When Bi₄Mn₂MgCa (Pmm2) (at p = 6 GPa) is calculated with LDA (VWN), the magnetic moment is 0.0 μB per atom.
When TiCrSiN (R3m) (biaxial ε∥ = -2%, (0001) plane) is calculated with DFT-PBEsol, the magnetic moment is 0.1 μB per atom.
We ran DFT-PBEsol on ordered Mn₃Al₀.₅In₀.₅ (Pm-3) and found that its magnetic moment is 0.4 μB per atom.
When CoMnSc (Imma) is calculated with DFT-r2SCAN (remark: not the ground state), the magnetic moment is 0.8 μB per atom.
When ReWSe₄ (P-6m2) (at p = 1 GPa) is calculated with DFT (LDA), the magnetic moment is 0.0 μB per atom.
When PbPd₂Gd₂ (P4/mbm) is calculated with DFT-r2SCAN, the magnetic moment is 2.9 μB per atom.
We ran DFT-PBE on MnO2 (P42nm) (+1% uniaxial strain along [110], other dimensions held) and found that its magnetic moment is 0.0 μB per atom.
When RbTiSSe (Pmm2) (on the lattice of KTiSSe) is calculated with DFT-PBEsol, the magnetic moment is 0.2 μB per atom.
We ran DFT-PBEsol on Sn₂PtGd (P4/mmm) and found that its magnetic moment is 1.7 μB per atom.
When MnLaF₇ (P2₁) is calculated with DFT-r2SCAN, the magnetic moment is 0.3 μB per atom.
When B2 PdMn (Pm-3m) (-1.5% biaxial strain in the (110) plane) is calculated with DFT-PBE, the magnetic moment is 0.0 μB per atom.
We ran DFT-PBEsol on CoCu2 (C2/m) (on the lattice of PtCu2) and found that its magnetic moment is 0.6 μB per atom.
We ran DFT-r2SCAN on CaFe2HfO6 (R32) and found that its magnetic moment is 0.8 μB per atom.
When a sheet of Ge2MoCrTe6 is calculated with DFT-PBE, the magnetic moment is 0.6 μB per atom.
When CsCl-type RhFe is calculated with DFT-PBE, the magnetic moment is 2.1 μB per atom. In the lab, it shows a saturation moment per atom of 1.85 μB (CsCl-type, polycrystal, 52.0 at.% Rh; high-temperature ferromagnetic phase, extrapolated to 0 K, magnetization).
When Ni₆PtMn (P4/mmm) is calculated with DFT-PBEsol, the magnetic moment is 0.8 μB per atom.